First-principles data

Task: estimate the r2SCAN+rVV10 result for a Pca2_1 Hf0.5Zr0.5O2 (001) slab in vacuum (6 cation layers) (polar axis c, Hf and Zr in alternate planes, with 1 × (3 O replaced by 2 N) on each face per 26 Å² cell, faces named by its polarization as cut) (remark: not checked against measurements; the film left that phase as it relaxed, and what it became depends on the search).
Answer: mean bond length of O bound to 3 cations (at the polarization's negative face) 2.12 Å and mean Bader charge of O bound to 3 cations (at the polarization's negative face) -1.33 e